DFT results

With HSE06+D3(BJ), we obtain for TiAs4 (Cmmm) a density of states within about 0.4 eV of the Fermi level of 0.299 states/eV per atom.
With r²SCAN-L, we obtain for Co2PtPd (P4/mmm, #123) (nonmagnetic calculation) a density of states within about 0.4 eV of the Fermi level of 2.162 states/eV per atom.
With GGA-PBEsol, we obtain for Pd3NiAu2 (P4/mmm, #123) (alternating spin-up and spin-down (001) planes) a density of states within about 0.4 eV of the Fermi level of 1.007 states/eV per atom, a largest spin moment on one atom of 0.825 μB and an energy relative to the ferromagnetic start of 2.75 meV per Ni atom.
Calculations on ordered SrZn2Sn0.25Ge0.25Si1.5 (I-42m, #121) with r²SCAN yield a density of states within about 0.4 eV of the Fermi level of 0.170 states/eV per atom.
Calculations on ordered Hf3Te0.75S0.25 (P1, #1) (+3.6% equibiaxial strain in (001), other strain components zero) with GGA-PBEsol yield a density of states within about 0.4 eV of the Fermi level of 0.720 states/eV per atom, an energy relative to the unstrained cell of 44.53 meV/atom and a mean in-plane stress, positive in tension of 8.719 GPa.
Calculations on ordered TiS1.2Te0.8 (P3m1, #156) with DFT-LDA yield a density of states within about 0.4 eV of the Fermi level of 0.513 states/eV per atom.
Calculations on 1:2 ordered perovskite barium cobalt tantalate with r²SCAN yield a density of states within about 0.4 eV of the Fermi level of 0.244 states/eV per atom, a spin polarisation near the Fermi level of -100 % and a largest spin moment on one atom of 2.688 μB.
Calculations on VNb2Mn3 (I4/mmm, #139) with GGA-PBEsol yield a density of states within about 0.4 eV of the Fermi level of 0.545 states/eV per atom.
Calculations on ordered Hf0.5Zr0.5Ni4As2 (Cmmm, #65) (-1% equibiaxial strain in (100)) with r²SCAN yield a density of states within about 0.4 eV of the Fermi level of 0.691 states/eV per atom, an energy relative to the unstrained cell of 2.563 meV/atom and a mean in-plane stress, positive in tension of -3.031 GPa.
With BEEF-vdW, we obtain for Au9In4 (P-43m) a density of states within about 0.4 eV of the Fermi level of 0.261 states/eV per atom.
Calculations on Sr3Sc2O7 (I4/mmm, #139) (+1.5% equibiaxial strain in (001)) with r²SCAN yield a density of states within about 0.4 eV of the Fermi level of 0.925 states/eV per atom, an energy relative to the unstrained cell of 4.522 meV/atom and a mean in-plane stress, positive in tension of 3.384 GPa.
With HSE, we obtain for CoIrAg14 (Cmmm, #65) a density of states within about 0.4 eV of the Fermi level of 0.270 states/eV per atom, a spin polarisation near the Fermi level of 0.03 % and a largest spin moment on one atom of 2.041 μB.
With DFT-LDA, we obtain for HfNb4Se7Te3 (P3m1, #156) a density of states within about 0.4 eV of the Fermi level of 0.521 states/eV per atom.
With r²SCAN, we obtain for Nb2WReTe8 (Pmm2, #25) a density of states within about 0.4 eV of the Fermi level of 0.505 states/eV per atom.
Calculations on Ta3NbMo2 (I4/mmm) (+1% biaxial strain in the (001) plane) with r²SCAN yield a density of states within about 0.4 eV of the Fermi level of 0.982 states/eV per atom, an energy relative to the unstrained cell of 3.386 meV/atom and a mean in-plane stress, positive in tension of 3.128 GPa.
With WC, we obtain for BaCuCrAs2 (I-4m2, #119) (spin-parallel state) a density of states within about 0.4 eV of the Fermi level of 0.483 states/eV per atom, a spin polarisation near the Fermi level of 73.20 % and a largest spin moment on one atom of 2.686 μB.